First-principles data

At the HSE06 ΔSCF level, an Al atom (bonded to 4 As at 2.44 to 2.47 Å; 3.2 Å from the defect's centre; 3.5 Å into the Al0.25Ga0.75As from the interface) at interstitial H (charge +1; 5.6 Å into the Al0.25Ga0.75As from the interface) in a stack of pseudomorphic Al₀.₂₅Ga₀.₇₅As/GaAs(001) (remark: atoms' shifts narrowly missed their lab check; one small model of the interface; the alloy is an ordered stand-in; the frozen core made Al's shifts 12% off in test molecules) shows a ΔBE(Al 2p) vs. the interior average of defect-free Al₀.₂₅Ga₀.₇₅As of 0.32 eV.
At the HSE06 (partly with r²SCAN force constants) + T-matrix and Boltzmann transport level, the Si_N defect in GaN (neutral, 1 unpaired electron, 1e20 defects/cm³, 300 K, relaxation-time approximation) (remark: the same calculation in r2SCAN missed its lab check; leaves out scattering by the defect's spin or reorientation; the change in the bonds probably reaches beyond the atoms calculated; from a small supercell, whose images affect the defect strongly) shows a frequency at which the cumulative κ_L reaches 50% of its total of 2.6 THz and a phonon MFP at 50% thermal conductivity accumulation of 140 nm.
According to DD-r²SCAN, the Tc_Si defect in β-Si₃N₄ (net spin 0 μB at charge -3 and 1 μB at charge -4, in a metastable form at charge -4) (remark: one charge is never the lowest (negative U); an unsure charge correction; such barriers missed their lab check, and real ones can be far lower) has a classical electron trapping barrier from configuration-coordinate potential energy curves, defect charge -3 before capture of 0.05 eV and an electron capture barrier from Marcus theory (initial charge state -3) of 0.05 eV.
According to HISS, an O vacancy with added S near the interface of amorphous La2O3 on amorphous SiO2 (1.8 Å into the amorphous La2O3 from interface 1) (remark: one site in one model; the passivant doesn't stay bonded at the defect; the defect moves or rebonds away from this site; includes a wider rearrangement of the stack; an unsure charge correction; its depth differs with its charge; the same calculation in HSE06 missed its lab check) has an ε(+6/+2) − E_VBM, a-La₂O₃ of 2.80 eV.
According to r²SCAN + defect scattering theory, the Nᵢ–V_Hf pair in Al₃Hf (I4/mmm) (D022 structure) (remark: not checked against measurements) has a Δρ_0,avg/c in the dilute limit of 35.4 μΩ cm per at.%, an a-axis residual resistivity per atomic percent in the dilute limit of 32.2 μΩ cm per at.% and a Δρ_0,c per at.% in the dilute limit of 41.8 μΩ cm per at.%.
At the LAK ΔSCF on r²SCAN geometries level, an O atom (neighbours Ga at 1.86 Å (which has 5 O), Zn at 1.89 Å (5 O), Zn at 1.90 Å (4 O); 3.94 Å from the defect) at an O vacancy (charge +2; the missing O was bonded to 3 In and 1 Zn; nearest metals Zn at 2.0 Å, In at 2.2 Å, In at 2.6 Å, Zn at 2.8 Å and In at 3.2 Å) in a-In–Ga–Zn–O with cation ratio In:Ga:Zn = 2:1:2 (remark: not checked against measurements; a learned potential made the glass; without the cell's charged background, about 0.2 eV higher per unit of positive charge) shows a ΔBE(O 1s) relative to the O mean in the defect-free film of -0.36 eV.
At the HSE06 level, the O_C–Ti_Si pair in 4H-SiC (4H polytype, charge +1, spin 1/2, on the hexagonal site of C and the quasi-cubic site of Si, about Cs symmetry, nucleus: Ti with 3 C at 2.00 to 2.14 Å and 1 O at 2.13 Å, part of the defect and with the most spin) (remark: transition-metal guests' couplings missed their lab check; the orbital term is left out, and may be large) shows an axial component of the ⁴⁷Ti hyperfine tensor, (A∥ − a_iso)/2 of 13.8 MHz.
According to RPBE//rev-vdW-DF2, Ta(CH₃)(NH)Cl₂* decomposition to Ta(CH₃)Cl₂* and NH* over the N-terminated (101̄1) facet of epsilon-TaN (remark: the saddle has no imaginary mode on a rigid slab; the barrier may be far too high, as the path may not begin at the reactant's lowest pose) has an energy barrier for the surface reaction from the adsorbed initial state of 0.98 eV.
At the HSE06 on r²SCAN+rVV10 geometries level, (Sr, Nb) co-doped monoclinic Hf₀.₅Zr₀.₅O₂ (P21/c) with 6.25% Sr and 12.5% Nb on the cation sites (stress-free, one quasi-random Hf13Zr13Nb4Sr2O64 cell) (remark: not checked against measurements) shows an energy relative to the polar orthorhombic Pca2_1 phase of -73.1 meV per formula unit.
According to r²SCAN+rVV10, the band of the symmetric C-H stretch of CH3 bonded to N (6 modes per cell) at the reacting site after the step Ge-H* + Hf(NMe2)4 → Ge-Hf(NMe2)3* + HNMe2 on Ge(111), with one H on each top Ge atom (1.2 nm² cell) (remark: the product may have lower forms) has a mean length of the bonds involved in the stretch of 1.100 Å and a longitudinal interatomic force constant (Cartesian IFC) of the bond of 27.7 eV/Å².
According to binary-encounter-Bethe (BEB) theory on G0W0 levels//ωB97X-D3(BJ), gaseous Al(CF3)2 (name: bis(trifluoromethyl)aluminium) (remark: not checked against measurements) has an electron ionization (EI) cross-section peak energy of 106 eV.
According to r²SCAN+rVV10, the band of the N-N stretch of NH2 bonded to N and Ru (mixed with the wag of NH2 bonded to N and Ru; one mode per cell) at the reacting site after the step O-Ru(EtCp)* + N2H4 → O-Ru(NHNH2)* + EtCpH (earlier: Ru(EtCp)(dmpd) binds at O-H and loses dmpd as Hdmpd; dmpd = 2,4-dimethylpentadienyl) on α-cristobalite SiO₂(101) surface with 4.9 single silanol groups per nm² (1.6 nm² cell) (remark: not checked against measurements; the product may have lower forms) has an IR intensity per cell with the field normal to the surface of 0.0 km/mol.
At the RPBE level, a single Nb adatom at a type-A step edge (square microfacet) of Re(0001) shows an energy change for attachment to the step from the lower terrace, relative to the terrace site of -0.997 eV.
According to r2SCAN, Al on Ge's site next to N on O's site in α-quartz GeO2 (P3121) (in its lowest form at each charge) (remark: its two charges lie on unlike sites or axes; not checked against measurements) has a transition level ε(1+/0) measured from the VBM of 1.20 eV.
According to r2SCAN, the Pᵢ defect in TaC (Fm3̄m) (most stable site, P takes a site of C and pushes that atom out, P next to 1 C, host C displaced off the lattice sites) has a closest P-C contact of 1.82 Å and an off-centre distance of phosphorus from the closest ideal carbon site (vacated) of 0.21 Å.
At the HSE06 on r²SCAN geometries level, an In atom (neighbours O at 2.08, 2.16, 2.20 and 2.44 Å; nearest metal Ga at 3.06 Å; 2.11 Å from the defect) with the most spin in its sphere at an O vacancy holding one H (charge 0; as H on metal; the missing O was bonded to 1 In and 2 Ga; nearest metals Ga at 1.7 Å, In at 2.1 Å, Ga at 2.4 Å, In at 3.0 Å and Ga at 3.6 Å) in amorphous InGaO_x (In/Ga = 1/2) (remark: a learned potential made the glass; it may ionize in a larger cell; this form is never the stable one in HSE06) shows a spin-up minus spin-down s-electron count in the atomic PAW sphere of 0.213 electrons, an atomic p spin population (PAW sphere) of 0.074 electrons and a spin-up minus spin-down d occupation in the atom's PAW sphere of 0.001 electrons.